1. H_ad on IrSi(011) (Si termination), axes b < a < c, the most weakly bound atom of an adsorbed layer of 10.2 H atoms/nm² (8 per cell), with the others left on the surface, most stable site: rev-vdW-DF2 vibrational frequency of H in the fixed host (lowest of three modes) 577 cm⁻¹, vibrational frequency of H in the fixed host (middle of three modes) 685 cm⁻¹, vibrational frequency of H in the fixed host (highest of three modes) 2072 cm⁻¹
2. subsurface interstitial H in stepped Ir(211), the most weakly bound atom of an adsorbed layer of 9.6 H atoms/nm² (7 per cell), with the others left on the surface, most stable site 2.15 to 4.3 Å deep: rev-vdW-DF2 vibrational frequency of H in the fixed host (lowest of three modes) 331 cm⁻¹, vibrational frequency of H in the fixed host (middle of three modes) 353 cm⁻¹, vibrational frequency of H in the fixed host (highest of three modes) 612 cm⁻¹
3. subsurface interstitial H in stepped Mo(321), the most weakly bound atom of an adsorbed layer of 10.8 H atoms/nm² (6 per cell), with the others left on the surface, most stable site 2.15 to 4.3 Å deep: rev-vdW-DF2 vibrational frequency of H in the fixed host (lowest of three modes) 1013 cm⁻¹, vibrational frequency of H in the fixed host (middle of three modes) 1437 cm⁻¹, vibrational frequency of H in the fixed host (highest of three modes) 1496 cm⁻¹
4. subsurface interstitial H under the ferromagnetic Co(0001) surface, 2.1 H atoms/nm², most stable site up to 2.15 Å deep: rev-vdW-DF2 vibrational frequency of H in the fixed host (lowest of three modes) 822 cm⁻¹, vibrational frequency of H in the fixed host (middle of three modes) 991 cm⁻¹, vibrational frequency of H in the fixed host (highest of three modes) 994 cm⁻¹